DFT (PBEsol) gives Co (Fm-3m) (under uniaxial tension along [100], all other stress components relaxed) a magnetic moment (per 1-atom cell, at 0% tensile strain) of 1.61 μB, a magnetic moment (per 1-atom cell, at 1% tensile strain) of 1.61 μB, a magnetic moment (per 1-atom cell, at 2.5% tensile strain) of 1.62 μB, a magnetic moment (per 1-atom cell, at 5% tensile strain) of 1.62 μB, a magnetic moment (per 1-atom cell, at 7.5% tensile strain) of 1.64 μB and a magnetic moment (per 1-atom cell, at 10% tensile strain) of 1.66 μB.